Computed values

Q: What does GGA-PBEsol give for the (11-20) face of HgCd2S2Se [P3m1] (8.4-Å-thick slab)?
A: The average nearest-neighbor distance ⟨d_NN⟩ is 2.499 Å, the film thickness (nucleus to nucleus) is 7.113 Å and the minimum interatomic distance is 2.452 Å.